Formula & Space group & Functional & IP [eV] \\
\hline
orthorhombic CaNb$_{2}$O$_{4}$ (010) & Pbcm & r²SCAN & 2.25 \\